Simulation summary

Within r²SCAN, the 119Sn nuclear gamma resonance (NGR) spectrum of cubic intermetallic CoRhZnSn in F$\bar{4}$3m is found to have a Sn isomer shift δ (vs. CaSnO$_{3}$ or SnO$_{2}$) of 1.23 mm/s, a QS(Sn) of -0.01 mm/s, a main component V$_{zz}$ of the EFG tensor at Sn of 0.136 ×10²¹ V/m² and a quadrupole asymmetry parameter for tin of 0.00.

orthorhombic intermetallic Hf$_{4}$Ru$_{3}$Rh in Pmmm was studied in r²SCAN, where its ε$_{2}$ at 0.5 eV excluding the intraband (Drude) term equals 50, its ε$_{2}$ at 0.75 eV excluding the intraband (Drude) term equals 35, its ε$_{2}$ at 1 eV excluding the intraband (Drude) term equals 25, its ε$_{2}$ at 1.25 eV excluding the intraband (Drude) term equals 23, its ε$_{2}$ at 1.5 eV excluding the intraband (Drude) term equals 20 and its ε$_{2}$ at 2 eV excluding the intraband (Drude) term equals 17.